Computed values

According to rev-vdW-DF2, trigonal SnSiGe2 in P3m1, #156 has an average DOS within approximately ±0.4 eV of the Fermi level of 0.124 states/eV per atom.

At the hybrid DFT (HSE06) level, a neutral V_Al center (next to 6 Al, 1 Ir and 6 Pd) in rhombohedral IrPd3Al4 in R3, #146 (32-atom cell) shows an average DOS within approximately ±0.4 eV of the Fermi level of 0.326 states/eV per atom.

According to BEEF-vdW, a neutral In_i center in trigonal La9In3O2 in P-3m1, #164 (28-atom cell) has an average DOS within approximately ±0.4 eV of the Fermi level of 1.014 states/eV per atom.

At the r2SCAN+D4 level, a neutral In_i center in rhombohedral MgIn8Bi6 in R-3, #148 (30-atom cell) shows an average DOS within approximately ±0.4 eV of the Fermi level of 0.411 states/eV per atom.

At the r2SCAN+rVV10 level, a Pt_Rh center in monoclinic Rh2In9 in P2_1/c, #14 (1 in 8) shows an average DOS within approximately ±0.4 eV of the Fermi level of 0.306 states/eV per atom.

At the DFT (r2SCAN) level, monoclinic Y6SbP2S3 in C2/m, #12 shows an average DOS within approximately ±0.4 eV of the Fermi level of 0.300 states/eV per atom.

At the BEEF-vdW level, tetragonal La6Sn3O2 in I4/mmm, #139 shows an average DOS within approximately ±0.4 eV of the Fermi level of 0.597 states/eV per atom.

According to AM05, orthorhombic Sr2CuO3 in Immm, #71 has an average DOS within approximately ±0.4 eV of the Fermi level of 0.136 states/eV per atom.